Calculations on a two-dimensional structure of HgGeTe2 (-1.2% biaxial strain in its plane) with GGA-PBEsol (remark: doubtful) yield an electron work function of 5.04 eV. Calculations on 3R-WS2 (space group R3m, rhombohedral) (+2% biaxial strain in the (10-10) plane, other dimensions held) with PBE+D3(BJ) yield a mean nearest-neighbour distance of 2.407 Å, a minimum distance from W to its nearest neighbors of 2.407 Å and a maximum first-shell bond length around tungsten of 2.421 Å. Calculations on Sc2AlGaO6 (scandium aluminum gallium oxide) (space group R3, rhombohedral) (+1.2% biaxial strain in the (0001) plane) with GGA-PBEsol yield a calculated energy band gap of 4.51 eV. With GGA-PBE, we obtain for Ga2AsSb (space group P-4m2, tetragonal) (remark: doubtful) a single-crystal elastic constant C44 of 38.62 GPa, a ν_VRH of 0.275, a Vickers hardness HV from an empirical formula of 4.132 GPa, a polycrystalline longitudinal elastic wave velocity vl of 4.117 km/s, a transverse sound velocity vt of the polycrystalline aggregate of 2.294 km/s and a Debye temperature (elastic) of 254.0 K.